Calculated properties

Crystal, Symmetry, System, Method, Remark, Result, experiment
HfZrCuSi4, -, "thin film exposing the (001) face, slab thickness of about 7 Å, surface indexed in the ordered cell", HSE06 hybrid DFT, -, calculated band gap 0.0 eV, -
rutile titanium(IV) oxide, P4_2/mnm, "(001) face, t_film = 5.9 Å", DFT (PBEsol), -, surface energy 1.1 J/m2, "TiO2 (rutile, P42/mnm): mean surface energy = 2.2 J/m² (surface enthalpy)"
HgAlSCl, P3m1, "(11-20) face, t_film = 3.6 Å", HSE06 hybrid DFT, -, calculated smallest direct gap 3.273 eV, -
Cu3VSe2S2, Cmm2, -, MACE-MPA-0+D3(BJ) (machine-learned potential), -, energy of mixing from Cu3VSe4 and Cu3VS4 in the P-43m structure -4.989 meV/atom, -
WMo2S3Te3, Cm, "freestanding sheet, 2-layer slab", rVV10, -, cleavage energy 0.6 J/m2, -
InAl5As6, C2, -, HSE06 hybrid DFT, doubtful: it includes the strain energy of another functional's geometry, formation energy -0.6 eV/atom, -
SrScAgSeTe2, Cmcm, "(110) surface, 8.1 Å film", r2SCAN meta-GGA, -, ionization energy 5.1 eV, -
Fe3N2, Pnma, -, DFT (PBEsol), -, bulk modulus 256 GPa, -
Mo3B2, P4/mbm, "Rh_Mo center (6-fold site), site fraction 1/18", r²SCAN+SOC, -, density of states within about 0.4 eV of the Fermi level 0.481 states/eV per atom, -
Hf2CuGe, P21/m, -, DFT (PBEsol), without LO-TO splitting, highest zone-center phonon frequency 261 cm-1, -
Sc3RhGaAl2Sn2, -, "(010) film, about 12 Å thick ({10-10} on the underlying hexagonal axes), with Mg for the outermost Sc", HSE06 hybrid DFT, -, work function 3.9 eV, -
Ru2RhAl3, P4/mmm, "Ag substituting for Rh, 1 in 4", rMS-RPBEl, doubtful: it includes the strain energy of another functional's geometry, substitution energy 1.6 eV, -